Within PET-OMat-S (machine-learned potential), tetragonal tungsten trioxide (P4/nmm) (remark: doubtful) is found to have an energy relative to the P1 phase of -50.27 meV per atom. Within LAK, low quartz (silica) (remark: doubtful: it includes the strain energy of another functional's geometry) is found to have an energy relative to the P1 phase of -71.26 meV per atom.